Computed values

H-covered Mo(321) surface (atomic H adlayer), 1.11 nm² cell by rev-vdW-DF2 → average formation energy per adsorbate at a coverage of 0.9 nm⁻², relative to gas-phase H$_2$ -0.77 eV, average formation energy per adsorbate at a coverage of 2.7 nm⁻², relative to gas-phase H$_2$ -0.75 eV, average formation energy per adsorbate at a coverage of 5.4 nm⁻², relative to gas-phase H$_2$ -0.74 eV, average formation energy per adsorbate at a coverage of 8.1 nm⁻², relative to gas-phase H$_2$ -0.74 eV, average formation energy per adsorbate at a coverage of 10.8 nm⁻², relative to gas-phase H$_2$ -0.73 eV, average formation energy per adsorbate at a coverage of 13.5 nm⁻², relative to gas-phase H$_2$ -0.67 eV